Computed values

At the r²SCAN level, PuSe2 in P4/nmm shows a D(E) averaged from about 0.2 eV below to about 0.2 eV above EF of 0.650 states/eV per atom, a spin polarization near EF of 77.23 % and a largest local spin magnetic moment μ_spin of 5.018 μB.
According to LDA, the Ta-Zr-In-Al compound TaZrInAl in P4mm (remark: doubtful) has a D(E) averaged from about 0.2 eV below to about 0.2 eV above EF of 0.568 states/eV per atom and an average electron speed at the Fermi level of 3.873 10⁵ m/s.
According to AM05, Cu3Se2 (copper selenide) in R32 (ε_biax = +3.6% in the (0001) plane) has a D(E) averaged from about 0.2 eV below to about 0.2 eV above EF of 0.670 states/eV per atom.
At the r²SCAN+SOC level, LaPtGeSi in Cmcm shows a D(E) averaged from about 0.2 eV below to about 0.2 eV above EF of 0.327 states/eV per atom.
At the GGA-PBEsol level, the Ba-La-Fe compound BaLa2Fe in R-3m shows a D(E) averaged from about 0.2 eV below to about 0.2 eV above EF of 0.966 states/eV per atom, an average electron speed at the Fermi level of 2.496 10⁵ m/s, a GH of 8.12 GPa, an aggregate Young's modulus Y (VRH) of 21.51 GPa, a stiffness matrix element C11 of 38.73 GPa and a stiffness matrix element C12 of 11.10 GPa.
According to HSE, the Pd-Au-Cu-Sn compound Pd4AuCuSn2 in Pmmm (ε_biax = -3% in the (001) plane) has a D(E) averaged from about 0.2 eV below to about 0.2 eV above EF of 0.411 states/eV per atom, an E(ε) − E(0) of 18.46 meV per atom and an average in-plane stress (σxx + σyy)/2 (tensile > 0) of -6.538 GPa.
According to r²SCAN, the Mn-Fe-Pt-Ni compound MnFePtNi in P4mm (remark: not the ground state) has a D(E) averaged from about 0.2 eV below to about 0.2 eV above EF of 0.823 states/eV per atom, an average electron speed at the Fermi level of 2.977 10⁵ m/s, a spin polarization near EF of -64.24 % and a largest local spin magnetic moment μ_spin of 3.984 μB.
According to OFR2, Al5N3PAs in R3m has a D(E) averaged from about 0.2 eV below to about 0.2 eV above EF of 0.108 states/eV per atom.
According to BLYP, the Ta-Rh-Ni-Zn compound TaRhNiZn in I-4m2 (remark: doubtful: the average over energy may be far from the value at the Fermi level itself, and can even change the other way) has a D(E) averaged from about 0.2 eV below to about 0.2 eV above EF of 0.615 states/eV per atom and an average electron speed at the Fermi level of 1.687 10⁵ m/s.
According to rev-vdW-DF2, Zr3S4Te2 in P3m1 (P = 4.5 GPa) has a D(E) averaged from about 0.2 eV below to about 0.2 eV above EF of 0.287 states/eV per atom.
According to AM05, Fe3CoN4 (iron cobalt nitride) in P-43m (+1.5% biaxial strain parallel to (001), zero out-of-plane strain) has a D(E) averaged from about 0.2 eV below to about 0.2 eV above EF of 0.585 states/eV per atom.
At the vdW-DF-cx level, Pt4SiGe3 in Pmm2 shows a D(E) averaged from about 0.2 eV below to about 0.2 eV above EF of 0.858 states/eV per atom.
According to GGA-PBEsol, Zr3Pd2PtIn3 in P-62m (on the lattice of Ti3Pd2PtIn3) (remark: doubtful) has a D(E) averaged from about 0.2 eV below to about 0.2 eV above EF of 0.643 states/eV per atom.
According to r²SCAN, Ti3VCN in Amm2 has a D(E) averaged from about 0.2 eV below to about 0.2 eV above EF of 0.450 states/eV per atom.
According to GGA-PBEsol, Cu2ZnSi2 (copper zinc silicide) in C2/m (ε_biax = -2% in the (001) plane) has a D(E) averaged from about 0.2 eV below to about 0.2 eV above EF of 0.256 states/eV per atom and an average in-plane stress (σxx + σyy)/2 (tensile > 0) of -2.094 GPa.
According to GGA-PBEsol, Y4CNS2 in P2/m (+1.6% biaxial strain parallel to (001), zero out-of-plane strain) has a D(E) averaged from about 0.2 eV below to about 0.2 eV above EF of 0.216 states/eV per atom, an E(ε) − E(0) of 8.066 meV per atom and an average in-plane stress (σxx + σyy)/2 (tensile > 0) of 4.404 GPa.